[r2SCAN with HSE06's shift] melt-quenched amorphous 83In2O3·5.7Al2O3·11.3SiO2 (remark: a learned potential made the glass): index of refraction at 633 nm = 2.065
[r2SCAN with HSE06's shift] melt-quenched amorphous 41.8In2O3·36.9SnO2·21.3HfO2 (remark: a learned potential made the glass): index of refraction at 633 nm = 2.094
[r2SCAN with HSE06's shift] amorphous Zn41Sn26Al25Ga8 oxide (remark: a learned potential made the glass): index of refraction at 633 nm = 1.934
[r2SCAN with HSE06's shift] melt-quenched amorphous 30.6In2O3·38.7SnO2·16.9Al2O3·13.7Ga2O3 (remark: a learned potential made the glass): index of refraction at 633 nm = 1.981